At the PBEsol ΔSCF on r²SCAN geometries level, Hf replacing In next to Ga replacing In in bixbyite In2O3 (charge +1, on the In site with 6 O at 2.18 Å and the In site with 6 O at 2.13 to 2.23 Å, atom: Ga with 6 O at 2.03 to 2.13 Å, part of the defect) (remark: such values missed their lab check, which had only other elements) shows a Ga 2p core-level binding energy shift relative to substitutional Ga on the In site in charge state 0 of 0.33 eV.
According to HSE06 ΔSCF on r²SCAN geometries, a Ga atom (neighbours O at 1.86, 1.95, 1.97 and 2.09 Å; H at 1.65 Å; nearest metal Ga at 2.95 Å; 1.65 Å from the defect) at an O vacancy holding one H (charge +1; as H on metal; the missing O was bonded to 3 Ga; nearest metals Ga at 1.9 Å, Ga at 2.1 Å, Ga at 2.1 Å, Ga at 3.0 Å and Ga at 3.2 Å) in amorphous Ga2O3 (remark: not checked against measurements; a learned potential made the glass; without the cell's charged background, about 0.2 eV higher per unit of positive charge) has a ΔEB(Ga 2p) with respect to the pristine-film Ga average of -0.14 eV.